With r2SCAN, we obtain for Ni2BiSb (space group P-6m2) a theoretical electronic band gap of 0.00 eV.